Simulation summary

HSE06 hybrid DFT gives carbon replacing nitrogen (site 4 of 6) in MoZr$_4$HfN$_6$ (P3m1, #156) (sublattice concentration 1/24) (remark: doubtful: it includes the strain energy of another functional's geometry) a substitution energy of 1.89 eV.
HSE12s gives a neutral nitrogen interstitial defect in Zn$_8$CuHf$_3$ (Cm, #8) (36-atom simulation cell) a density of states within about 0.4 eV of the Fermi level of 0.423 states/eV per atom.
HSE06 hybrid DFT gives a neutral fluorine interstitial defect in NbLa$_2$O$_5$ (I4/m, #87) (32-atom supercell, referenced to the pure elements) (remark: doubtful: it includes the strain energy of another functional's geometry) a defect formation energy of -1.05 eV.
r2SCAN+SOC predicts that the (100) surface plane of In$_2$Au$_3$Pt (C2/m, #12) (film 6.3 angstroms in thickness) has a density of states within about 0.2 eV of the Fermi level of 0.310 states/eV per atom.
MACE-MPA-0 (machine-learned potential) predicts that PtSbSe (Pmn2$_1$, #31) has a shear modulus (Hill average) of 37.21 GPa, a Young's modulus (Hill average) of 98.85 GPa, a Poisson's ratio (Hill average) of 0.328, a longitudinal speed of sound in a polycrystal of 3.870 km/s, a transverse speed of sound in a polycrystal of 1.957 km/s and an elastic Debye temperature of 231.2 K.
DFT (PBEsol) gives palladium replacing tin in stannite SnHgCu$_2$Se$_4$ (I$\bar{4}$2m, #121) (sublattice concentration 1/5) a substitution energy of 1.23 eV.
HSE06 hybrid DFT gives the (11-20) surface of LiGeBiTe3 (P3m1) (4.3 Å film) an electron affinity of 3.28 eV.
r2SCAN meta-GGA predicts that a neutral Sn-on-Pd antisite (site 1 of 4) in Pd9AuSn2 (P4/mmm) (24-atom cell, from the pure elements) has a defect formation energy of -1.49 eV.
HSE06 hybrid DFT gives Ba4In4As3P (Pm) (remark: doubtful: it includes the strain energy of another functional's geometry) an energy of formation of -0.93 eV per atom.
r2SCAN+D3(BJ) predicts that Li4Ca3Si2N6 (C2/m) has a calculated widest gap near the Fermi level of 2.768 eV and a calculated gap between filled and empty levels of 2.768 eV.
HSE06@PBE gives the (001) surface plane of Hf$_2$MgO$_5$ (Cmcm, #63) (film 10.4 angstroms in thickness) an ionization potential of 6.66 eV.
r2SCAN-L gives FeTaB$_4$ (P6/mmm, #191) (remark: doubtful: it includes the strain energy of another functional's geometry) an energy of formation of -0.33 eV per atom.